Simulation summary

r²SCAN predicts that F on O's site next to Mg on Hf's site in HfO2 (Pca21) (in its lowest form at each charge) (remark: not checked against measurements) has a P_min (q = -3, EF at VBM), lowest principal value of the elastic dipole tensor Pij (P > 0 for expansion) of 1.3 eV, a middle eigenvalue of the elastic dipole tensor, charge state -3, EF at the valence band maximum (positive for lattice expansion) of 7.1 eV and a maximum principal elastic dipole, charge -3, EF − E_VBM = 0 (positive for expansion) of 19.6 eV.